At the r²SCAN+rVV10 level, CsTl₄F₅ (I4, tetragonal) shows an enthalpy of formation of -2.1 eV atom⁻¹.

At the DFT-r2SCAN level, cubic perovskite LiBaF₃ shows an enthalpy of formation of -3.8 eV atom⁻¹.

At the DFT-r2SCAN level, Ti₃NbAl₂ (P3̄m1, trigonal) shows an enthalpy of formation of -0.4 eV atom⁻¹.

As measured, Fe3O4 (magnetite, Fd-3m) has a formation enthalpy of -1120.9 kJ/mol (298 K). According to r²SCANh, Fe₃O₄ (Imma, orthorhombic) has an enthalpy of formation of -1.7 eV atom⁻¹.

At the DFT-PBE level, PtB (I4/mmm, tetragonal) shows an enthalpy of formation of -0.2 eV atom⁻¹.

At the DFT-r2SCAN level, Fe₃IrO₆ (Pc, monoclinic) shows an enthalpy of formation of -1.4 eV atom⁻¹.

At the DFT-r2SCAN level, Li₃BeCd₂P₃ (Cc, monoclinic) shows an enthalpy of formation of -0.6 eV atom⁻¹.

According to DFT-r2SCAN, Cu2BeO3 (I-4m2) has an enthalpy of formation of -1.5 eV atom⁻¹.